DFT results

Crystal; System; Functional; Shortest sulfur-nickel distance [Å]; Shortest sulfur-silicon distance [Å]; Bader charge of the S solute [e]; Additional expansion perpendicular to the boundary plane vs. the clean boundary [Å]
S substituting for Si at the (110) twin boundary in MnP-type NiSi; 2.94 solute atoms per nm²; r2SCAN; 2.22; 2.62; -0.70; 0.04